Within vdW-DF-cx, BaMg6Al2 (space group P4/mmm) is found to have a computed bandgap energy of 0.00 eV. Within PBEsol, tetragonal Ba<sub>3</sub>In<sub>2</sub>O<sub>6</sub> (space group No. 139) (+2% [110] uniaxial strain) is found to have a total (electronic + ionic) dielectric constant of 33.2.